{"formula": "MgZr2Ir3", "sg": "P4/mmm", "xc": "r²SCAN", "unit cell dimension a [Å]": 3.323, "lattice constant c [Å]": 9.234, "mass density [g/cm^3]": 12.76, "mean nearest-neighbour (NN) spacing [Å]": 2.788, "shortest interatomic distance [Å]": 2.766}